Computed values

Compound & Space group & Functional & Result \\
\hline
monoclinic C₆H₁₁Cl₃O₂ & P2₁/c & HSE06+D3 & shortest distance from O to its first shell of neighbours 0.979 Å; longest distance from O to its first shell of neighbours 0.988 Å \\
monoclinic ZrNi₃Ge₂Si₂ & Pm & r²SCAN & lattice constant a 5.061 Å; lattice constant b 3.780 Å; lattice constant c 6.117 Å; density 6.802 g/cm³; mean distance to the nearest neighbour 2.359 Å; β of the conventional cell 102.0 ° \\